WSiC₂ (P6₃mc) by revPBE -> calculated VBM–CBM gap 0.00 eV
LiAlPBr (P6₃mc) by GGA-PBEsol -> calculated VBM–CBM gap 0.00 eV
aluminum gallium nitride AlGaN₂ (Pmc2₁), 1/1 superlattice by GW (G0W0@PBE) -> calculated VBM–CBM gap 4.11 eV
strontium magnesium nitride SrMg₂N₂ (P-3m1) by HSE06@PBE -> calculated VBM–CBM gap 2.78 eV
sodium lithium aluminum sulfide NaLiAl₂S₄ (P3m1), 1/1 superlattice by GGA-PBE -> calculated VBM–CBM gap 0.32 eV
antimony(III) telluride, freestanding sheet by HSE -> calculated VBM–CBM gap 1.02 eV
tungsten ditelluride, freestanding sheet, bilayer, 180° twist, Te on top of W by TPSS -> calculated VBM–CBM gap 1.06 eV
bismuth scandate (R3m) by GW (G0W0@PBE) -> calculated VBM–CBM gap 3.84 eV
AlBN2 (P3m1) by GW (G0W0@PBE) -> calculated VBM–CBM gap 5.60 eV
FeCoSb₂PS (Pm), 2/2 superlattice by GGA-PBEsol -> calculated VBM–CBM gap 0.00 eV
TiMoSeS (P3m1) by GGA-PBE -> calculated VBM–CBM gap 0.00 eV
indium aluminum arsenide InAlAs₂ (P3m1) by PBEsol0 -> calculated VBM–CBM gap 1.75 eV